Computed values

[ωB97X-D3(BJ)] gaseous ReCl5⁻, quartet, anion of: rhenium pentachloride: minimum center–ligand bond length r(Re–Cl) = 2.244 Å, longest Re(center)–Cl(ligand) distance = 2.327 Å, narrowest Cl–Re–Cl angle = 89 degrees, widest angle at rhenium between two Re–Cl bonds = 162 degrees